compound, space group, method, shear modulus [GPa], Young's modulus [GPa]
Tl2CdSiS4, I-42m, r²SCAN, 11, 30
BaCdTe2, I4/mcm, r2SCAN+rVV10, 23, 58
Co8O32S7Te, Cmm2, r2SCAN+U, 40, 103
B8Hf5PbSn, P3m1, r²SCAN, 120, 280
Li2MgAl4Te8, P-4, r2SCAN+rVV10, 15, 38
CaSb3YZr, Imm2, r²SCAN, 37, 92
B8La7Pt20, I4/mmm, r²SCAN, 55, 148
Ta3WNi2N, I41/amd, r²SCAN, 135, 349
Au3Pb7Pt7Sc3Sn3Th3Zr4, R3m, r2SCAN+rVV10, 51, 134
Fe3Pd, P4/nmm, r²SCAN, 60, 160
SbAs3O6, P212121, GGA-PBEsol, 18, 42
Al2GaGeIr4Rb, I4mm, r2SCAN+rVV10, 61, 133
AlFeO8V2, C2/m, r2SCAN+U, 65, 164
Hf2Hg, P63/mmc, r²SCAN, 19, 53
GdTiO3, Pnma, r²SCAN, 81, 213
Al4FeRu, F222, r²SCAN, 95, 233